1. Al7P6Sb (R3m, No. 160): HISS mean atomic volume 21 Å3/atom
2. CoPtGeSi (Pmc21): HSE (remark: doubtful: it includes the strain energy of another functional's geometry) E_f -0.4 eV/atom
3. Be2CdZnS4 (P3m1, No. 156): MACE-MPA-0 (machine-learned potential) mean atomic volume 19 Å3/atom
4. wurtzite magnesium selenide (P6_3mc, No. 186), (11-20) in-plane biaxial strain of +3.6%: r2SCAN-L mean atomic volume 27 Å3/atom
5. beta-tellurium trioxide, (0001) in-plane biaxial strain of -1.2%: GGA-PBEsol E_strain 1.590 meV/atom, direction-averaged in-plane stress σip (positive for tension) -1.598 GPa
6. IrPdCuGa (F-43m, No. 216): HSE calculated energy band gap 0.0 eV
7. Ba4Zr3PbO12 (Im-3m, No. 229), uniaxially strained by -1.6% along [111]: HSE mean atomic volume 15 Å3/atom
8. BaMnAs (P4/nmm, No. 129): DFT-LDA net magnetization 0.6 μ_B/atom
9. ScZn3InO6 (R3m, No. 160): HSE calculated smallest valence-to-conduction band gap at the same k-point 3.043 eV
10. copper germanium telluride (Cu2GeTe3) (Imm2, No. 44), uniaxially strained by -2.25% along [001]: PET-OMat-S (machine-learned potential) (remark: without LO-TO splitting) maximum zone-center phonon frequency (no LO-TO splitting) 208 cm^-1
11. Ir2Al3 (P-3m1, No. 164): GGA-PBEsol DOS near EF (about ±0.2 eV) 0.526 states/eV per atom
12. Ti3PtSe8 (P-3m1), on the lattice of Hf3PtSe8: r2SCAN+D3(BJ) (remark: without LO-TO splitting) maximum zone-center phonon frequency (no LO-TO splitting) 273 cm^-1
13. Sc6Ga2C (Fm-3m), on the lattice of Sc6Ga2O: HSE calculated energy band gap 0.0 eV
14. SrCu2 (P6/mmm, No. 191), keeping the SrZn2 lattice: r²SCAN calculated energy band gap 0.0 eV
15. lutetium disilicide (LuSi2) (I4_1/amd, No. 141): WC DOS near EF (about ±0.2 eV) 0.345 states/eV per atom
16. Sr3Ga2O6 (I4/mmm, No. 139): mBJ calculated smallest valence-to-conduction band gap at the same k-point 4.102 eV
17. zircon-type yttrium orthovanadate, (001) plane strained biaxially by -4.5%, remaining dimensions unchanged: GGA-PBEsol E_strain 59.04 meV/atom, direction-averaged in-plane stress σip (positive for tension) -18.18 GPa
18. NaGeP (P63mc): PET-OMAD-S (machine-learned potential) bulk modulus B0 42 GPa
19. B19 MoRh: vdW-DF3-opt1 DOS near EF (about ±0.2 eV) 0.791 states/eV per atom, mean Fermi speed 5.159 10⁵ m/s
20. CaYIrRh3 (R3m, No. 160): PET-OMAD-S (machine-learned potential) mean atomic volume 17 Å3/atom
21. CdAgBi (P6_3mc, No. 186): r²SCAN unit-cell edge length a 4.599 angstrom, cell length c 8.379 angstrom, density 9.290 g cm⁻³, mean nearest-neighbour (NN) spacing 2.900 angstrom
22. TiFeCoIn (F-43m, No. 216): r²SCAN mean atomic volume 14 Å3/atom
23. Sc2Ni2Ge (Immm), +2% biaxial strain in the (010) plane: GGA-PBEsol calculated energy band gap 0.0 eV
24. Na2ZnSiS2Se2 (Fmm2), -1.2% biaxial strain in the (010) plane: r²SCAN frequency of the lowest Γ-point optical mode (negative values denote imaginary frequencies) 65.32 cm^-1, mean high-frequency relative permittivity 4.330, long-wavelength refractive index n∞ averaged over polarisation directions 2.081
25. MgMnAu3Sn (R3m, No. 160): HSE (remark: not the ground state) calculated energy band gap 0.0 eV
26. YScCu6 (P4/mmm, No. 123): revTPSS calculated energy band gap 0.0 eV
27. YbLu3Co8 (P-4m2, No. 115): optB88-vdW (remark: 4f levels left out) calculated energy band gap 0.0 eV
28. LaAlPAs (Cm, No. 8): HSE average La-site bond length (4 nearest neighbors) 2.969 angstrom
29. Cd2Pb3S3Se2 (Imm2): HSE calculated smallest valence-to-conduction band gap at the same k-point 1.617 eV, directionally averaged hole effective mass (harmonic mean) 1.616 m0
30. YCuSn (P6_3mc, No. 186): DFT-LDA (remark: doubtful: it includes the strain energy of another functional's geometry) E_f -0.7 eV/atom
31. Sc3Zn2Sn (P4/mmm, No. 123): r²SCAN ρph(300 K) in the ab plane 26.39 μΩ-cm, phonon-induced electrical resistivity in the c direction at 300 K 68.06 μΩ-cm, electron-phonon coupling constant λ 0.170, mean free path of electrons at 300 K 7.531 nm
32. europium oxychloride (EuOCl) (R-3m, No. 166): MACE-MPA-0 (machine-learned potential) (remark: without LO-TO splitting) maximum zone-center phonon frequency (no LO-TO splitting) 365 cm^-1